First-principles data

We ran r²SCAN on Co5B16 (Pmma) and found that its shear modulus of elasticity is 187 GPa, its E is 457 GPa, its Poisson ratio (ν) is 0.22, its ρ is 5.17 g/cc, its hydrostatic bulk modulus is 275 GPa and its universal anisotropy index (5G_V/GR + KV/KR − 6) is 0.15.
We ran r²SCAN on WAlB4 (Immm) and found that its W 5d orbital occupancy per atom is 5.0, its centre of gravity of the occupied W 5d states with respect to the Fermi energy is -4.26 eV, its Al 3p orbital occupancy per atom is 1.4, its centre of gravity of the occupied Al 3p states with respect to the Fermi energy is -9.05 eV, its B 2p orbital occupancy per atom is 2.7 and its centre of gravity of the occupied B 2p states with respect to the Fermi energy is -6.53 eV.
We ran r²SCAN on Ti4TaCo5 (P4/mmm) and found that its ratio of absorption cross-section to particle volume for a small sphere suspended in water at wavelengths of 400 to 700 nm is 8.0 μm²/μm³ and its ratio of absorption cross-section to particle volume for a small sphere suspended in water at wavelengths of 700 to 1350 nm is 6.1 μm²/μm³.
When Eu2Pb (Pnma) is calculated with r²SCAN, the minimum Eu–Pb interatomic distance is 3.26 Å.
We ran r2SCAN+rVV10 on C7H3ClN4 (P21/c) and found that its C 2p orbital occupancy per atom is 2.4, its centre of gravity of the occupied C 2p states with respect to the top of the valence band is -5.71 eV, its H 1s orbital occupancy per atom is 0.5, its centre of gravity of the occupied H 1s states with respect to the top of the valence band is -7.00 eV, its N 2p orbital occupancy per atom is 3.3 and its centre of gravity of the occupied N 2p states with respect to the top of the valence band is -4.29 eV.
We ran r²SCAN on FeNiRhZn (F-43m) (remark: elastically unstable) and found that its ρ is 9.38 g/cc.
When NH4GdP4O12 (C2/c) is calculated with r²SCAN, the size of the Gd NMR quadrupolar coupling CQ is 145 MHz and the highest nuclear quadrupole resonance frequency of gadolinium is 83.1 MHz.
We ran r²SCAN on Y2Mn3Al (R-3m) and found that its total magnetic moment per atom is 0.00 μB/atom.